First-principles data

Task: estimate the PBEsol result for Mg2AuIn (space group Pmm2) (+2% biaxial strain in the (010) plane).
Answer: density of states within about 0.2 eV of the Fermi level 0.347 states/eV per atom and mean Fermi velocity 9.936 10⁵ m/s

Q: What does PBEsol give for TaVO5 (space group P21/m)?
A: The hole mass (harmonic mean over directions) is 2.519 m_e.

Q: What does PBEsol give for Co3Pd2 (space group I4/mmm) (in the ferromagnetic phase)?
A: The net moment is 1.18 μB per atom.

Q: What does PBE+D3 give for cadmium sulfide (CdS) (space group P-6m2)?
A: The energy relative to the wurtzite structure is 305.5 meV/atom.

Q: What does PBE give for CuAlSSe (space group R3m) (biaxially strained by -0.75% in the (11-20) plane)?
A: The strain normal to the (11-20) plane is 0.424 %.

Q: What does PBE+D3(BJ) give for W3ReS8 (space group P-6m2)?
A: The density is 7.953 g/cm³, the mean distance to the nearest neighbour is 2.404 Å, the lattice constant a is 3.154 Å, the lattice constant c is 24.10 Å and the mean distance from the W site to its 6 nearest neighbours is 2.408 Å.

Q: What does r2SCAN+SOC give for nickel selenide (NiSe) (space group P4_2/mmc) (uniaxially strained by -1.5% along [001])?
A: The calculated band gap is 0.00 eV.

Q: What does PBE give for Pb3ZrTi2O9 (space group P4mm) (+2.4% strain along [001], no Poisson relaxation)?
A: The mean electron mass is 1.04 electron masses.

Task: estimate the PBE result for Sc5InN6 (space group Cmmm).
Answer: mean electron mass 0.27 electron masses

Q: What does PBE0@PBE give for WMoO6 (space group Pm) (biaxially strained by -2% in the (001) plane)?
A: The calculated smallest direct gap is 4.173 eV.

Task: estimate the PBE result for HfZrTiSiO8 (space group I-4m2) (biaxially strained by +1% in the (110) plane).
Answer: lattice constant a 6.738 Å, lattice constant c 6.276 Å, density 5.521 g/cm³, mean distance to the nearest neighbour 1.798 Å, shortest distance from Si to its first shell of neighbours 1.654 Å and longest distance from Si to its first shell of neighbours 1.654 Å

Q: What does PBE give for Ru2C3 (space group P6_3/mmc)?
A: The density of states within about 0.2 eV of the Fermi level is 0.595 states/eV per atom.